Computed values

Formula & Symmetry & System & Functional & Remark & Defect–defect interaction energy (negative if attractive) [eV] \\
\hline
In$_{8}$PoS$_{7}$Se$_{4}$ & P1, triclinic & far pair & r²SCAN & - & -0.050 \\
Ga$_{6}$Al$_{3}$As$_{5}$TeSb$_{3}$ & P3, trigonal & far pair & SCAN+rVV10 & doubtful: it includes the strain energy of another functional's geometry & -0.014 \\
PdSi$_{7}$O$_{16}$ & P1, triclinic & far pair & HSE & doubtful: the cells may differ in a second way, such as a distortion that only some of them made, so their differences needn't come from the stated change & -0.220 \\
Li$_{6}$Nb$_{2}$PO$_{6}$ & P1, triclinic & close pair & BEEF-vdW & doubtful: it includes the strain energy of another functional's geometry & -0.010 \\
Nb$_{2}$Pt$_{2}$S$_{7}$Br & Cm, monoclinic & far pair & HISS & doubtful: it includes the strain energy of another functional's geometry & 1.472 \\
Yb9Si13Ge2 & P1 & close pair & HSE & doubtful: it includes the strain energy of another functional's geometry & -0.378 \\
Ge7SbSi16 & Pm & middle pair & r²SCAN & - & 0.150 \\
Ti$_{8}$Al$_{7}$Ge & Imma, orthorhombic & far pair & r2SCAN+SOC & doubtful: it includes the strain energy of another functional's geometry & 0.050 \\